Si vacancy with added 3 H near the interface of HfO2/SiO2 on Si0.75Ge0.25(001) strained to Si, 3.1 Å inside Si0.75Ge0.25 from interface 1, the top Si0.75Ge0.25 (001) surface capped by SiO2 / DFT-HSE06 (remark: one site in one model; the defect moves or rebonds away from this site; not checked against measurements) / binding energy (positive if bound) relative to 3 separate atoms of interstitial H 6.6 Å into the Si0.75Ge0.25 (Fermi level at mid-gap of Si0.75Ge0.25): 6.86 eV / binding energy (positive if bound) relative to 3 separate atoms of interstitial H 6.6 Å into the Si0.75Ge0.25 (Fermi level at the CBM of Si0.75Ge0.25): 5.09 eV